Simulation summary

At the DFT (r2SCAN) level, Zr2GaMn2YN6 [Cm] shows a density of 5.77 g/cm3, a formation energy ΔE_cp relative to the most competing phases of 110 meV/atom and a crystal binding energy relative to isolated atoms of 5.67 eV/atom.

At the DFT (r2SCAN) level, Ge2C [C2/m] shows a density of 4.63 g/cm3, a formation energy ΔE_cp relative to the most competing phases of 49 meV/atom and a crystal binding energy relative to isolated atoms of 5.07 eV/atom.

At the DFT (r2SCAN) level, SnZr6Si2 [P-62m] shows a density of 6.34 g/cm3, a formation energy ΔE_cp relative to the most competing phases of 144 meV/atom, a crystal binding energy relative to isolated atoms of 5.80 eV/atom and a Fermi-level density of states of 0.60 per eV per atom.

According to DFT (r2SCAN), MnNb2N3 [Pca21] has a density of 7.08 g/cm3, a formation energy ΔE_cp relative to the most competing phases of 71 meV/atom, a crystal binding energy relative to isolated atoms of 6.10 eV/atom and a Fermi-level density of states of 0.33 per eV per atom.

At the DFT (r2SCAN) level, CdMgSi [Pm] shows a density of 4.38 g/cm3, a formation energy ΔE_cp relative to the most competing phases of 76 meV/atom, a crystal binding energy relative to isolated atoms of 2.51 eV/atom and a Fermi-level density of states of 0.23 per eV per atom.

According to r2SCAN+U, CrSc2ZnO6 [P-1] has a density of 4.22 g/cm3 and a formation energy ΔE_cp relative to the most competing phases of 90 meV/atom.

At the r2SCAN+rVV10 level, monoclinic As2Te3 shows a density of 6.04 g/cm3, a formation energy ΔE_cp relative to the most competing phases of -7 meV/atom and a crystal binding energy relative to isolated atoms of 2.73 eV/atom. When it is measured, the density is 6.25 g/cm³ (monoclinic) and the cohesive energy is 2.64 eV per atom (heats of formation).

According to DFT (r2SCAN), Hf2AlO3 [P-1] has a density of 9.11 g/cm3.

At the r2SCAN+rVV10 level, Mn4BiCsTe3 [Amm2] shows a density of 5.03 g/cm3, a formation energy ΔE_cp relative to the most competing phases of 36 meV/atom and a crystal binding energy relative to isolated atoms of 3.32 eV/atom.

According to r2SCAN+rVV10, SnHf2O5 [Pca2_1] has a density of 8.97 g/cm3, a formation energy ΔE_cp relative to the most competing phases of 22 meV/atom and a crystal binding energy relative to isolated atoms of 7.13 eV/atom.

According to DFT (r2SCAN), AgGeF3 [P3] has a density of 5.45 g/cm3, a formation energy ΔE_cp relative to the most competing phases of 39 meV/atom, a crystal binding energy relative to isolated atoms of 3.79 eV/atom and a Fermi-level density of states of 0.05 per eV per atom.

According to DFT (r2SCAN), Sc3O4 [P2/c] has a density of 3.89 g/cm3, a formation energy ΔE_cp relative to the most competing phases of 139 meV/atom, a crystal binding energy relative to isolated atoms of 6.88 eV/atom and a Fermi-level density of states of 0.32 per eV per atom.